| Formula | Space group | System | Theory | Remark | Result | measured |
|---|---|---|---|---|---|---|
| Li2Ag | P6/mmm | - | WC | - | resistivity times mean free path, ρλ (in the basal plane) 10.82 10⁻¹⁶ Ω m²; resistivity times mean free path, ρλ (along c) 8.896 10⁻¹⁶ Ω m² | - |
| zinc telluride (ZnTe) | - | under biaxial strain of +0.75% in the (001) plane | GW (G₀W₀@PBE) | - | computed smallest direct gap 2.189 eV | unstrained ZnTe (cubic, F-43m): band gap = 2.26 eV (300 K) |
| VOTe | Cmmm | - | DFT (PBEsol) | - | computed band gap 0.00 eV | - |
| MnP-type PdSi | Pnma | - | DFT (PBEsol) | without LO-TO splitting | top optical phonon 385 cm-1 | - |
| Cu2AuBi | F-43m | - | r2SCAN+rVV10 | - | computed band gap 0.00 eV | - |
| barium manganite (BaMnO3) | R3m | under biaxial strain of +3% in the (0001) plane | hybrid DFT (HSE06) | - | computed band gap 3.15 eV | - |
| antimony(III) sulfide (Sb2S3) | R-3m | - | HSEsol | - | computed band gap 0.49 eV | Sb2S3 (orthorhombic, Pnma): band gap = 1.72 eV (298 K, direct) |
| Hg4Sn2S5Te | P3m1 | under 1 GPa | DFT-LDA | - | volume 21.5 Å³/atom | - |
| WMo3S4Se4 | P3m1 | under biaxial strain of +1% in the (0001) plane | r2SCAN+rVV10 | - | hole mass (harmonic mean over directions) 0.861 m_e | - |
| Ge5SiN8 | Pm | - | revPBE | - | volume 12.5 Å³/atom | - |
| Mg2Pb4S5Se | P3m1 | - | revPBE | doubtful: it includes the strain energy of another functional's geometry | energy of formation -0.68 eV/atom | - |
| SiGe | P6_3mc | under biaxial strain of -3% in the (11-20) plane | Tersoff (force field) | - | energy relative to the unstrained cell 23.09 meV/atom; mean in-plane stress, positive in tension -6.012 GPa | - |
| InGa2Bi3 | P3m1 | - | DFT (PBE) | - | energy of formation 0.02 eV/atom | - |
| LaPb2TaO6 | C2/m | - | MACE-MPA-0 (machine-learned potential) | - | bulk modulus 105 GPa | - |
| NaLiAg2Te2 | P-3m1 | - | PET-OMat-S (machine-learned potential) | without LO-TO splitting | top optical phonon 228 cm-1 | - |
| WMn | P4/mmm | - | PET-OMat-S (machine-learned potential) | - | shear modulus (Hill average) 44.44 GPa; Young's modulus (Hill average) 125.5 GPa; elastic constant C11 251.5 GPa; elastic constant C12 234.0 GPa; elastic constant C13 227.0 GPa; elastic constant C33 265.4 GPa | - |